At the r2SCAN+SOC level, CrMnRu₄ [Amm2, orthorhombic] shows a μ_orb of Cr (spins ∥ [0.19 1 0.07]) of 0.017 Bohr magnetons, a μ_orb of Mn (spins ∥ [0.19 1 0.07]) of 0.038 Bohr magnetons, a μ_orb of Cr (spins ∥ [1 0.84 −0.69]) of 0.006 Bohr magnetons and a μ_orb of Mn (spins ∥ [1 0.84 −0.69]) of 0.029 Bohr magnetons. According to r2SCAN+SOC, CoCr(BO3)2 [R-3] has a μ_orb of Cr (spins ∥ [1 0.12 −0.03]) of -0.023 Bohr magnetons and a μ_orb of Cr (spins ∥ [0.39 1 −0.04]) of -0.023 Bohr magnetons. At the r2SCAN+SOC level, Li₄MnPtO₆ [C2, monoclinic] shows a μ_orb of Mn (spins ∥ [0.60 0 1]) of -0.014 Bohr magnetons. At the r2SCAN+SOC level, TaCr2B6 [P6/mmm] shows an orbital moment per Cr atom (M ∥ a) of 0.010 Bohr magnetons. According to r2SCAN+SOC, MnRhPdAl [I-4m2] has a m_orb(Mn) for M ∥ c of 0.017 Bohr magnetons and an orbital moment per Mn atom (M ∥ a) of 0.015 Bohr magnetons. According to r2SCAN+SOC, Zr₂Cr₃Mn [C2/m, monoclinic] has a Mn orbital moment for magnetization along the b axis of 0.007 Bohr magnetons and a μ_orb of Mn (spins ∥ [−0.44 0 1]) of 0.003 Bohr magnetons. At the r2SCAN+SOC level, Zr4FeIr [I422] shows a m_orb(Fe) for M ∥ c of 0.017 Bohr magnetons and an orbital moment per Ir atom (M ∥ a) of 0.003 Bohr magnetons. According to r2SCAN+SOC, Cr₂SeSCl₂ [Pmm2, orthorhombic] has a Se orbital moment for magnetization along the b axis of 0.007 Bohr magnetons. At the r2SCAN+SOC level, Zr₆FeZn₅ [Immm, orthorhombic] shows a Fe orbital moment for magnetization along the b axis of 0.034 Bohr magnetons and a m_orb(Fe) for M ∥ c of 0.035 Bohr magnetons. At the r2SCAN+SOC level, V2RhGa [Pmmn] shows a μ_orb of V (spins ∥ [0.02 0 1]) of -0.008 Bohr magnetons and a μ_orb of V (spins ∥ [1 0 −0.01]) of -0.010 Bohr magnetons. According to r2SCAN+SOC, SrTcCl₆ [R-3, rhombohedral] has a μ_orb of Tc (spins ∥ [−0.15 −0.25 1]) of -0.023 Bohr magnetons, a μ_orb of Cl (spins ∥ [−0.15 −0.25 1]) of 0.004 Bohr magnetons, a μ_orb of Tc (spins ∥ [−0.36 1 0.02]) of -0.022 Bohr magnetons and a μ_orb of Cl (spins ∥ [−0.36 1 0.02]) of 0.004 Bohr magnetons. According to r2SCAN+SOC, FeNiSn₄ [P4/mcc, tetragonal] has an orbital moment per Fe atom (M ∥ a) of 0.081 Bohr magnetons. According to r2SCAN+SOC, NbCo2Pd [P4/mmm] has a m_orb(Nb) for M ∥ c of -0.006 Bohr magnetons. At the r2SCAN+SOC level, BaNiRh₂ [R3m, rhombohedral] shows a m_orb(Ni) for M ∥ c of 0.041 Bohr magnetons. According to r2SCAN+SOC, TiVSe₂I₂ [Imm2, orthorhombic] has an orbital moment per V atom (M ∥ a) of 0.005 Bohr magnetons. According to r2SCAN+SOC, BaFe₂Al₃ [Cmcm, orthorhombic] has an orbital moment per Fe atom (M ∥ a) of 0.060 Bohr magnetons and a Fe orbital moment for magnetization along the b axis of 0.064 Bohr magnetons.